DFT results

Within LAK on r2SCAN geometries, an O atom (bonded to 3 In; to 4 In without the defect; 2.33 Å from the defect) at an O vacancy (charge +2; the missing O was bonded to 4 In; nearest metals In at 2.2 Å, In at 2.2 Å, In at 2.4 Å, In at 2.4 Å and In at 3.0 Å) in indium zinc oxide (amorphous, 5 In per 1 Zn) (remark: such values missed their lab check; a learned potential made the glass) is found to have an electric quadrupole coupling constant C_Q of the O-17 nucleus of 2.74 MHz.

An O atom (bonded to 2 Ga and 1 Zn; 2.98 Å from the defect) at an O vacancy holding one H (charge +1; as H on metal; the missing O was bonded to 3 Ga; nearest metals Ga at 1.7 Å, Ga at 2.1 Å, Ga at 3.0 Å, Ga at 3.0 Å and Zn at 3.1 Å) in gallium zinc oxide (amorphous, 2 Ga per 1 Zn) was studied in LAK on r2SCAN geometries (remark: such values missed their lab check; a learned potential made the glass), where its electric quadrupole coupling constant C_Q of the O-17 nucleus equals 3.71 MHz.

An O atom (bonded to 3 Ga; 2.43 Å from the defect) at an O vacancy holding one H (charge +1; as H on metal; the missing O was bonded to 3 Ga; nearest metals Ga at 1.8 Å, Ga at 1.8 Å, Ga at 2.0 Å, Zn at 2.9 Å and Ga at 3.0 Å) in gallium zinc oxide (amorphous, 5 Ga per 1 Zn) was studied in r²SCAN (remark: not checked against measurements; a learned potential made the glass; without the cell's charged background, about 0.2 eV higher per unit of positive charge; with the core hole its sign may differ), where its O 1s binding energy shift in the initial-state approximation, relative to the O mean in the pristine film equals -0.32 eV and its O 1s binding energy shift without final-state effects, relative to the same atom in the absence of the defect equals 0.17 eV.

Within r2SCAN+rVV10, the reaction In-O + HF → In-F + H-O of one molecule with one In-O bond in InGaZnO4 in non-crystalline form (representative site with a 2.26 Å In–O bond, target In bound to 6 O, leaving O bound to 2 Zn and 2 In inclined at 90°, 99° and 132° to the bond, post-reaction) (remark: a learned potential made the glass; other bonds change too; the molecule falls apart with no barrier) is found to have a Bader charge on the attacked In atom of 1.96 e, a net Bader charge on the departing O of -1.29 e, a QTAIM charge of the molecule's F atom of -0.79 e and a Bader charge of the transferred hydrogen of 0.63 e.

the reaction Al(CH3)3* → Al(CH3)2* + CH3* on Al/Ni-terminated NiAl(110) precovered with 1.2 dmap per nm² (1.64 nm² cell, dmap: 1-dimethylamino-2-propoxide) was studied in harmonic transition-state theory on RPBE//rev-vdW-DF2 (remark: the layer rearranges into a lower form than its reference; counts from the reactant's rearranged layer; the top may be too high, as its layer is in a higher form than the reactant's; the search may have missed a lower arrangement of the layer; may be too fast, as any rise to the separated fragments isn't counted), where its log10 k_fwd (s⁻¹) at 200 °C equals 5.2, its log10 k_fwd (s⁻¹) at 300 °C equals 6.6 and its log10 k_fwd (s⁻¹) at 400 °C equals 7.5.

As on N's site next to interstitial Ga in wurtzite GaN in P63mc (in its lowest form at each charge) was studied in HSE (remark: not checked against measurements), where its relaxation volume at charge +1, Fermi level at the top of the valence band equals 37.9 Å^3, its trace of the relaxation volume tensor for q = +1, E_F at the CBM equals 44.0 Å^3, its strain derivative of the defect formation energy, dE_f/dε, for biaxial tension in the (001) plane, q = +1, E_F at the VBM equals -776 meV/%, its dE_f/dε for uniaxial stress ∥ [100] (ε > 0 in tension, q = +1, E_F = E_VBM, min. over orientations) equals -309 meV/% and its upper limit over orientations of the formation energy vs. tensile strain slope, uniaxial stress along [100], charge +1, Fermi energy at the valence band edge equals -173 meV/%.

A ruthenium substitutional on zirconium in monoclinic zirconium(IV) oxide in P21/c (charge -3, spin 1/2, about C1 symmetry, nucleus: Zr with 7 O at 2.01 to 2.30 Å and 1 Ru at 2.79 Å, 2.79 Å from the atom with the most spin) was studied in r2SCAN on HSE06 geometries (remark: not checked against measurements; this charge is never the stable one), where its ⁹¹Zr quadrupole coupling constant C_Q equals -18.5 MHz.

Ordered Zn-for-Ru substitution (1 per 16 Ru sites) in elemental ruthenium (Ru) in P63/mmc (P-6m2 Ru15Zn cell, zero net charge, [0001] tensile loading, transverse and shear stresses relaxed) was studied in r²SCAN (remark: run without spin, though a magnetic state lies lower at the highest stress), where its dilatation at 1% applied strain in tension equals 0.5 %, its dilatation at 2.5% applied strain in tension equals 1.3 %, its dilatation at 5% applied strain in tension equals 2.7 %, its dilatation at 7.5% applied strain in tension equals 4.2 %, its dilatation at 10% applied strain in tension equals 5.7 % and its dilatation at 12.5% applied strain in tension equals 7.1 %.

Within RPBE, Ge at the coincidence interface of Cu(111) with β-Si3N4(0001) (one solute atom per 0.50 nm², matched at 9:1 surface cells, rotated by 0°, Si3N4 strained by -0.3% and -0.3%) (remark: the same calculation in r2SCAN missed its lab check; an idealized interface, with no sites tried inside the Si3N4; the fracture surfaces are metastable; the conductor would break within itself first; holds only for this coverage, as the guest rebuilds the face; includes a transfer of charge that parted faces wouldn't have) is found to have a Rice-Wang embrittlement energy per solute atom, signed negative for embrittlers and positive for cohesion enhancers, solute ending up on the Si3N4 fracture surface of 0.03 eV.

Within HSE, interstitial O near the interface of amorphous Al2O3 on amorphous InGaZn4O7 (6.7 Å into the amorphous InGaZn4O7 from interface 1, bonded to 2 O at charge +2, bonded to 1 Ga + 1 In + 2 Zn at charge -2) (remark: one site in one model; a metastable level; the glass itself may hold the carrier; this method missed its lab check; includes rebonding) is found to have a configuration coordinate displacement ΔQ for the +2/+1 transition of 10.0 amu^½ Å.

The reaction SiH3* + H* → SiH4(g) (recombinative desorption) at two neighbouring top atoms (Al-SiH3 and Al-H) on AlN(0001) with H background coverage around the reaction site (θ_H = 0.75 ML, cell area 1.00 nm²) was studied in rev-vdW-DF2//r2SCAN+rVV10 (remark: not checked against measurements), where its reaction energy with products at infinite separation equals 2.85 eV.

Within TASK, O on C's site with added H near the interface of nitrided SiO2 on the polar faces of 4H-SiC (interface 1, nitrided SiO2 against the Si face ((0001)) of 4H-SiC, 0.9 Å into the 4H-SiC) (remark: one site in one model; a metastable level in HSE06; the same calculation in HSE06 missed its lab check) is found to have an ε(+3/+2) − E_VBM, 4H-SiC of 0.67 eV, an ε(+2/+1) − E_VBM, 4H-SiC of 0.00 eV, an ε(+1/0) − E_VBM, 4H-SiC of 2.42 eV and an ε(0/-1) − E_VBM, 4H-SiC of 2.28 eV.

An O atom (of a hydroxyl; neighbours In at 2.15 Å (which has 6 O), In at 2.16 Å (6 O); H at 0.969 Å; 0.97 Å from the defect) at interstitial H (charge +1; as a hydroxyl; nearest metals In at 2.5 Å, In at 2.6 Å, In at 2.8 Å, Ga at 2.9 Å and In at 3.0 Å) in indium gallium oxide (amorphous, 2 In per 1 Ga) was studied in HSE06 on r2SCAN geometries (remark: such values missed their lab check; a learned potential made the glass; includes a lasting rearrangement of the glass), where its electric quadrupole coupling constant C_Q of the O-17 nucleus equals -6.75 MHz and its quadrupolar asymmetry equals 0.57.

Within transition-state theory on r2SCAN+rVV10, a Cu adatom on Au(100) (remark: this method missed its lab check on barriers) is found to have a hop frequency per pathway in the easiest direction at 25 °C of 0.0031 s⁻¹, a hop frequency per pathway in the easiest direction at 100 °C of 3.4 s⁻¹, a hop frequency per pathway in the easiest direction at 250 °C of 10000 s⁻¹ and a hop frequency per pathway in the easiest direction at 400 °C of 830000 s⁻¹.

the reaction HfH(cyclo[CCHCHCHCH])(NH)* → Hf(cyclo[CCHCHCHCH])(NH)* + H* on Hf/N-terminated HfN(100) was studied in RPBE//rev-vdW-DF2, where its E_a from the adsorbed reactant equals 1.24 eV.

Within LAK on r2SCAN geometries, a metal with a share of the trapped electrons at an O vacancy holding one H (charge -1; with two electrons trapped on metals) in amorphous In2O3 (remark: such values missed their lab check, which had only other elements; a learned potential made the glass; most sites may ionize in a larger cell; some sites aren't minima in HSE06; some sites include a lasting rearrangement of the glass; most sites are probably less stable than at charge +1) is found to have an average magnitude of C_Q = e²qQ/h for ¹¹⁵In over 17 sites where the species is In of 229 MHz, a min. absolute ¹¹⁵In QCC (C_Q, 17 In sites) of 90 MHz, a maximum magnitude of the ¹¹⁵In quadrupolar coupling constant C_Q over 17 In sites of 393 MHz, a SD (1σ) of abs(C_Q) for ¹¹⁵In over 17 In sites of 73 MHz, a mean magnitude of the ¹¹⁵In quadrupolar coupling constant C_Q over the 3 sites coordinated by 3 O of 328 MHz and a mean magnitude of the ¹¹⁵In quadrupolar coupling constant C_Q over the 8 sites coordinated by 4 O of 219 MHz.

near-interface oxygen vacancy in a-La2O3/a-HfO2 (a-HfO2 side, 5.4 Å from interface 1, site with 3 Hf nearest neighbors, Fermi level at the valence band maximum of a-La2O3, O2 molecule reference) was studied in HISS (remark: one site in one model; not converged with the cell's size; not checked against measurements), where its formation energy for a defect charge of +1 equals 2.26 eV.

the gas-phase abstraction Ir(acac)3 + H → Ir(CH3C(O)CHC(CH2)O)(acac)2 + H2 (acac: acetylacetonate) was studied in ωB97M-V//ωB97X-D3(BJ) (remark: this method missed its lab check on activation energies), where its 298 K activation enthalpy for the doublet channel measured from the separated-reactant asymptote equals 29.0 kJ mol⁻¹.

zinc-doped InAlP2 (P-4m2) containing 6.8×10²⁰ cm⁻³ of substitutional Zn_In (6.25% of that sublattice) (ordered alloy, periodic dopants in charge state q = 0, undoped lattice parameters from r2SCAN, w/o SOC) was studied in LAK on r2SCAN geometries (remark: the same calculation in HSE06 missed its lab check), where its hole optical mass equals 0.709 mₑ and its plasma energy E_p without background dielectric screening equals 1.15 eV.

one Ni interstitial in FSG (SiOF) with 7% F (mean over the most stable site of each cell) was studied in PBEsol on r2SCAN geometries (remark: not checked against measurements; the glass is a bond-switching model), where its (+2/+1) level relative to the valence band maximum equals 0.69 eV, its (+1/0) level relative to the valence band maximum equals 3.27 eV and its (0/-1) level relative to the valence band maximum equals 4.60 eV.

A Ga atom (bonded to 4 O; 3.67 Å from the defect) at an O vacancy (charge +2; the missing O was bonded to 3 In and 1 Ga; nearest metals In at 2.0 Å, In at 2.0 Å, Ga at 2.2 Å, In at 2.6 Å and Ga at 3.7 Å) in indium gallium oxide (amorphous, 3 In per 1 Ga) was studied in HSE06 on r2SCAN geometries (remark: such values missed their lab check; a learned potential made the glass; the sign means little, as η is near 1), where its ⁷¹Ga C_Q equals -24.2 MHz.

A complex of a gallium substitutional on hafnium and an yttrium substitutional on zirconium in hafnium zirconate (HfZrO4) in Pc (polar orthorhombic phase, Hf and Zr in alternate (001) planes, charge -1, spin 1/2, about C1 symmetry, nucleus: O with 2 Hf at 2.03 to 2.23 Å and 1 Zr at 2.18 Å, 2.51 Å from the atom with the most spin) was studied in HSE (remark: this charge is never the stable one; the sign means little, as η is near 1), where its nuclear quadrupole coupling constant of ¹⁷O equals 1.92 MHz and its η_EFG equals 0.91.

Within r²SCAN, an In atom (with a share of the trapped electrons; neighbours O at 2.10, 2.19, 2.25 and 2.30 Å; nearest metal Ga at 2.67 Å; 1.52 Å from the defect) at an O vacancy with one H 3.5 Å away (charge -1; as H on metal; the missing O was bonded to 1 In and 2 Ga; the metals nearest to the vacant site are In at 1.5 Å, Ga at 1.7 Å, In at 2.6 Å, Ga at 2.9 Å and Ga at 3.2 Å) in amorphous In-Ga-Zn oxide (In:Ga:Zn = 1:2:1) (remark: not checked against measurements; a learned potential made the glass; metals trap two of the electrons, and in HSE06 such forms are almost never as stable as charge +1; without the cell's charged background, about 0.2 eV higher per unit of positive charge; with the core hole its sign may differ) is found to have an In 1s binding energy shift in the initial-state approximation, relative to the In mean in the pristine film of -0.37 eV and an In 1s binding energy shift without final-state effects, relative to the same atom in the absence of the defect of -0.07 eV.

The ruthenium interstitial in silicon carbodiimide nitride (Si2CN4) in Aea2 was studied in r²SCAN (remark: the spin is unsure; a lower state may be missing), where its number of unpaired electrons in the +3 charge state equals 1, its number of unpaired electrons in the +1 charge state equals 1, its number of unpaired electrons in the 0 charge state equals 0.0, its number of unpaired electrons in the -2 charge state equals 0.0, its number of unpaired electrons in the -3 charge state equals 1 and its number of unpaired electrons in the -4 charge state equals 0.0.

heterolytic Y–iPr cleavage of gas-phase Y(iPr)Cl2 by electron impact, yielding YCl2⁻ and the 2-propyl cation with the electron scattered was studied in PBE0-D3(BJ)//ωB97X-D3(BJ) (remark: not checked against measurements), where its thermochemical threshold at 0 K equals 8.51 eV.

Mg on Si's site next to P on C's site in 4H-SiC in P63mc (on the quasi-cubic site of C and the quasi-cubic site of Si, net spin 2 μB at charge +1 and 1 μB at charge 0) was studied in HISS (remark: the spin is unsure; this method missed its lab check), where its (+1/0) level relative to the valence band maximum equals 0.70 eV and its (+1/0) level's depth below the conduction band minimum equals 2.98 eV.

CH3OH* → CH2OH* + H* on Ir(111) precovered with 3.9 CO/nm² (A = 1.03 nm²) was studied in rev-vdW-DF2, where its C-H bond length in the transition state (breaking bond) equals 1.47 Å, its imaginary frequency of the transition state (magnitude, rigid slab) equals 793 cm⁻¹, its net Bader charge of the adsorbate at the transition state equals 0.12 e and its E_ZPE(TS) − E_ZPE(IS) equals -0.15 eV.

Within HSE06 on r2SCAN geometries, Be_Al substitutional defect at a 90° Shockley partial with As core in aluminium arsenide (AlAs) in F-43m (Burgers vector 1/6⟨112⟩, line along ⟨110⟩, glide plane (111), core structure: glide set, with the double-period reconstruction, one defect per 16.1 Å of line) (remark: the same calculation in r2SCAN missed its lab check in Si; includes the potential of a charged line, which depends on the cell) is found to have an E_b to the dislocation (E_b > 0 attractive), E_F − E_VBM = 0.77 eV of 0.54 eV and an E_b to the dislocation (E_b > 0 attractive), E_F − E_VBM = 1.45 eV of 0.54 eV.

Within PBEsol on HSE06 geometries, a complex of a carbon substitutional on oxygen and a lutetium substitutional on hafnium in monoclinic hafnium(IV) oxide (charge 0, spin 1/2, on the O site with 3 Hf at a mean 2.08 Å, about C1 symmetry, nucleus: Hf with 7 O at 2.04 to 2.24 Å, 3.14 Å from the atom with the most spin) (remark: the isotropic part lacks core polarization) is found to have a ¹⁷⁷Hf Fermi contact hyperfine interaction of 27.6 MHz and a dipolar ¹⁷⁷Hf hyperfine coupling constant T (A∥ = a_iso + 2T) of 1.95 MHz.

Within rev-vdW-DF2, Al(CH3)3 adsorbed on Al-terminated γ-TiAl(110) precovered with 6.6 I per nm² (A = 1.37 nm²) (remark: may include a further rebuilding of the surface; a rough estimate, and no saddle) is found to have a ΔE_pen of the molecule through the layer, relative to the free gas-phase molecule of 1.81 eV.

the aqueous oxidation of the Si-Si bond of SiH3-SiH3 (a cluster model of silicon) by H2O2 with HCl (multi-step oxidation pathway, 3 extra explicit waters, 1 mol L⁻¹ pre-associated etchant) was studied in PBE0-D3(BJ)/SMD//B3LYP-D4 (remark: this method missed its lab check), where its Gibbs energy change ΔG for forming the prereaction complex from the separated reactants at 25 °C equals 31.9 kJ mol⁻¹, its ΔG of the adduct intermediate with respect to the separate reactants at 25 °C equals 134.2 kJ mol⁻¹ and its relative Gibbs energy of the post-reaction complex (25 °C, separated reactants as zero) equals -454.5 kJ mol⁻¹.

An O atom (bonded to 3 In at 2.06 to 2.13 Å) in amorphous mixed oxide of indium, gallium and zinc in the atomic proportions 3:2:1 (defect-free, melt-quenched sample 8) was studied in r2SCAN with semicore states (remark: such values missed their lab check; a learned potential made the glass), where its electric quadrupole coupling constant C_Q of the O-17 nucleus equals 4.52 MHz.